compound & space group & system & theory & remark & result \\
\hline
an extra Ir atom in amorphous MgSiO3 & - & charge +2, Fermi level at mid-gap, mean over cells' lowest sites & r2SCAN+rVV10 on r2SCAN geometries & not checked against measurements; a learned potential made the glass & solution energy (against bulk Ir) 5.12 eV; solution energy (against a free Ir atom) -2.46 eV \\
Ti2AlC & P63/mmc & Cl trapped at a vacancy of Ti, Cl next to 3 Ti, one Al atom moved from its own site to a site of Ti, including the vacancy's formation, Cl taken from Cl2 gas, removed Ti referred to the pure element & RPBE on rescaled r2SCAN geometries & not checked against measurements & solution energy (without zero-point energy) 1.93 eV; solution energy (with zero-point energy from r2SCAN) 1.95 eV \\
Nb1 Si2 & P6222 & Ta substituting for Si & PBEsol on r2SCAN geometries & not checked against measurements & solution energy (against bulk Ta and bulk Si) 2.20 eV \\
added Mg atom in a-Ti38B25N37 & - & inserted into the largest voids, then relaxed, average over sites & RPBE on r2SCAN geometries & not checked against measurements; a learned potential made the glass & solution energy (against bulk Mg) -0.06 eV \\
N3 Nb4 & I4/mmm & Ag substituting for Nb, energetically preferred site among the inequivalent ones & RPBE on r2SCAN geometries & not checked against measurements & solution energy (against bulk Ag and bulk Nb) 3.28 eV \\
an extra Mo atom in amorphous As2Se3 & - & charge +2, Fermi level at mid-gap, mean over cells' lowest sites & r2SCAN+rVV10 on r2SCAN geometries & not checked against measurements; a learned potential made the glass; the guest binds to a flaw of the glass in some cells & solution energy (against bulk Mo) 0.24 eV; solution energy (against a free Mo atom) -5.75 eV \\
Mo1 Si2 & I4/mmm & Ga substituting for Mo & RPBE on r2SCAN geometries & not checked against measurements; may not be converged with the cell's size & solution energy (against bulk Ga and bulk Mo) 4.38 eV \\
added Ta atom in a-Al2O3 & - & total charge +2, EF halfway between the band edges, sample mean over cells with the metal at each cell's lowest-energy site & DFT (r2SCAN) & not checked against measurements; a learned potential made the glass & solution energy (against bulk Ta) 1.86 eV; solution energy (against a free Ta atom) -6.06 eV \\
Si2 Zr1 & Cmcm & Os substituting for Si, most stable of the symmetry-inequivalent sites, chemical-potential limits from the pure elements or the onset of spontaneous vacancies, other compounds neglected & optB86b-vdW on r2SCAN geometries & not checked against measurements & solution energy (Zr-rich, Os from bulk Os) 0.33 eV; solution energy (Si-rich, Os from bulk Os) 1.33 eV \\
NbAl3 & I4/mmm & Na on Nb's site, rich limits set by the pure elements or spontaneous vacancies, ignoring other compounds & DFT (r2SCAN) & not checked against measurements & solution energy (Nb-rich, Na from bulk Na) 3.38 eV; solution energy (Al-rich, Na from bulk Na) 1.45 eV \\
PtAl2 & Fm-3m & Mg on Pt's site & optB86b-vdW on r2SCAN geometries & not checked against measurements & solution energy (against bulk Mg and bulk Pt) 3.87 eV \\
Ru1 Ti1 & Pm-3m & La substituting for Ru & DFT (r2SCAN) & not checked against measurements; may not be converged with the cell's size & solution energy (against bulk La and bulk Ru) 6.06 eV \\